Calculated properties

Crystal, Space group, Method, Calculated direct band gap [eV], Calculated SOC-corrected band gap [eV], Calculated direct band gap with SOC [eV]
NbBa₂TlO₆, I4/m, HSE06, 3.76, 3.52, 3.78